At the r²SCAN, of the electrons alone, at long wavelengths level, Li3BeAsS (space group P4/nmm) shows an optical refractive index of 2.421 and a double refraction of 0.269.
According to r²SCAN+rVV10 with independent particles and r²SCAN+rVV10's gap, where absorption reaches 1 per μm, KTlTe3 (space group C2/c) (gap: own, wavelength: 2000, thickness: 500) (remark: by direct transitions alone, 0.28 eV above the indirect gap) has a threshold energy hν for an absorption coefficient of 1 per micron of 1.19 eV.
According to PBEsol, harmonic, YbRhH3 (space group Pm-3m) (element: Rh) has a Rh RMS thermal displacement per Cartesian direction at 0 K from PBEsol of 0.0363 angstrom and a Rh RMS thermal displacement per Cartesian direction at 298 K from PBEsol of 0.075 angstrom.
At the r²SCAN+rVV10 level, CaNiSb (space group F-43m) shows a net magnetic moment μ of 0.00 Bohr magnetons per atom.